## bct Sn (space group I4/mmm)
PET-MAD-S 1.6 (machine-learned potential) results
bulk modulus B$_{0}$: 43 GPa
observed: bulk modulus 56.65 GPa (body-centered tetragonal, high-pressure phase, extrapolated to zero pressure, diamond anvil XRD)

## NiAs-type molybdenum mononitride (space group #194)
GGA-PBE results
lattice constant a: 2.854 Å
c: 5.684 Å
calculated density: 9.108 g cm⁻³
avg. NN distance r$_{NN}$: 2.176 Å
observed: MoN (phase not stated): density 9180 kg/m³

## La$_{2}$PdNiSi$_{4}$ (space group #38)
PET-OMat-S (machine-learned potential) results
volume per atom: 19.1 A^3/atom

## Sn$_{2}$Sb$_{2}$Se$_{5}$ (space group #8), -3% [100] uniaxial strain, lateral dimensions fixed
r²SCAN results
theoretical band gap E$_{g}$: 0.00 eV

## BiAsSb6Se12 (space group Pm), +0.5% biaxial strain in the (001) plane
PBE+D3(BJ) results
energy relative to the unstrained structure: 0.352 meV/atom
mean biaxial stress (tension positive): 0.443 GPa

## CaZnSi$_{2}$O$_{6}$ clinopyroxene, under +2.25% shear between [100] and [010]
GGA-PBEsol results
average electron effective mass: 0.40 m_0

## SrN2 (space group I4/mmm)
r²SCAN results
DOS near E$_{F}$ (about ±0.2 eV): 0.502 states/eV per atom
average band velocity magnitude at E$_{F}$: 5.216 10⁵ m/s

## HfSSe (space group #12)
r2SCAN+rVV10 results
min. optical phonon freq. at Γ (imag. as negative): 56.60 cm⁻¹

## BaWO$_{3}$ (space group #221)
DFT-LDA results
remark: doubtful: it includes the strain energy of another functional's geometry
formation energy: -2.77 eV per atom

## Li$_{4}$PbO$_{4}$ (lithium orthoplumbate) (space group #63)
vdW-DF-cx results
average electron effective mass: 0.47 m_0

## GeSiN$_{2}$O (space group #8), +1.5% [010] uniaxial strain
GLLB-SC results
theoretical band gap E$_{g}$: 5.45 eV

## chalcopyrite silver aluminum selenide (space group #122), +3% biaxial strain parallel to (110), zero out-of-plane strain
GGA-PBE results
avg. NN distance r$_{NN}$: 2.524 Å
smallest first-neighbour distance of aluminum: 2.459 Å
maximum distance from Al to its first-shell neighbors: 2.470 Å

## Sn$_{3}$Se$_{2}$Te (space group #139), biaxial ε$_{∥}$ = +2%, (100) plane
PET-MAD-S 1.6 (machine-learned potential) results
volume per atom: 29.9 A^3/atom

## half-Heusler HfPtGe
GGA-PBEsol results
remark: without LO-TO splitting
highest phonon wavenumber at q = 0 (without LO–TO splitting): 184 cm⁻¹

## AlTaP$_{2}$Cl$_{2}$ (space group #10)
GGA-PBEsol results
theoretical band gap E$_{g}$: 0.00 eV

## Ga4Se3Te3, sheet
GGA-PBE results
average electron effective mass: 0.30 m_0

## Ge$_{13}$C$_{3}$ (space group #8)
GGA-PBEsol results
formation energy: 0.41 eV per atom

## CoCdZn$_{2}$O$_{4}$ (space group #6)
GGA-PBE results
volume per atom: 13.3 A^3/atom

## AgLiH$_{2}$O$_{2}$ (space group #6)
RPBE results
theoretical band gap E$_{g}$: 0.53 eV

## Pb$_{6}$SnSe$_{7}$ (space group #139)
r2SCAN+SOC results
remark: doubtful: it includes the strain energy of another functional's geometry
formation energy: -0.54 eV per atom

## ordered In$_{0.5}$Al$_{0.5}$N (space group #8), biaxial ε$_{∥}$ = -1.2%, (100) plane
r²SCAN results
lattice constant a: 12.16 Å
lattice parameter b: 3.266 Å
c: 5.714 Å
calculated density: 5.586 g cm⁻³
avg. NN distance r$_{NN}$: 1.947 Å
smallest first-neighbour distance of indium: 2.092 Å

## In4GaNAs4 (space group I4mm)
DFT-LDA results
formation energy: 0.06 eV per atom

## ordered AlP$_{0.5}$As$_{0.5}$ (space group #160), biaxial ε$_{∥}$ = +1.5%, (0001) plane
GW (G0W0@PBE) results
theoretical band gap E$_{g}$: 2.07 eV

## L12 PtPd$_{3}$
GGA-PBEsol results
elastic stiffness constant C$_{44}$: 95.39 GPa
Poisson's ratio (Voigt–Reuss–Hill average): 0.376
aggregate compressional wave velocity V$_{P}$: 4.721 km/s
transverse elastic wave velocity in the polycrystal: 2.107 km/s
Debye temperature Θ$_{D}$ from the average sound velocity: 290.0 K